1. Sc4InSnC2 (P-6m2), (11-20) surface, 8.3 Å film: PBEsol surface energy 1.59 J/m²
2. ordered ScP0.5As0.5(11-20) surface (P63/mmc), film thickness 3.8 Å: r²SCAN surface energy 1.09 J/m²
3. InCdAsS(11-20) surface (R3m), film thickness 6.3 Å: PBEsol surface energy 0.50 J/m²
4. InGaF6 (R-3), (11-20) surface, 10.3 Å film: r2SCAN+D3(BJ)-ATM surface energy 0.92 J/m²
5. tantalum molybdenum silicide (TaMoSi) (P-62m), (10-10)-oriented surface, film thickness 11.9 Å: rev-vdW-DF2 (remark: doubtful: it includes the strain energy of another functional's geometry) surface energy 3.02 J/m²
6. lithium azide (LiN3) (R-3m), (11-20)-oriented surface, film thickness 8.1 Å: MACE-MPA-0 (machine-learned potential) surface energy 0.29 J/m²
7. AuCu intermetallic (I41/amd), (001)-oriented surface, film thickness 12.0 Å: vdW-DF3-opt2 (remark: doubtful: it includes the strain energy of another functional's geometry) surface energy 1.39 J/m²
8. ordered Ta1.5Nb0.5CN(11-20) surface (P-6m2), film thickness 4.5 Å: r²SCAN surface energy 3.04 J/m²